Computed values

| formula | symmetry | case | theory | remark | formation energy E_f [eV] |
|---|---|---|---|---|---|
| Sr3Pd | Cmcm | neutral O interstitial, 24-atom cell, Pd-rich | r2SCAN | - | -4.97 |
| ordered Sn0.25Si0.75 | P-4m2 | neutral Sn_{Si} center (site 3 of 5), tin-rich, 24 atoms/cell | PBEsol | - | 0.44 |
| AlSb4SnZr10 | C2 | neutral v_{Zr} center (6-fold site), 32-atom supercell, elemental reference states | PBEsol | - | 1.81 |
| ordered GaP0.375As0.625 | R3m | neutral P_{Ga} center (site 5 of 8), 48-atom supercell, elemental reference states | r2SCAN | - | 3.04 |
| CNb10Si6 | P-31m | neutral v_{Si} center, 34-atom supercell, elemental reference states | PBEsol | - | 3.71 |
| Cu3Sr | C2/m | neutral N_{i} center, strontium-rich, 36 atoms/cell | r2SCAN | - | -0.45 |
| MoTa2Zn | P4/mmm | neutral Zn_{Ta} center, 32-atom supercell, elemental reference states | vdW-DF2 | doubtful: it includes the strain energy of another functional's geometry | 0.74 |
| MoN4Sc3 | P2/c | neutral v_{Mo} center, 32-atom supercell, elemental reference states | LDA | doubtful: it includes the strain energy of another functional's geometry | 4.04 |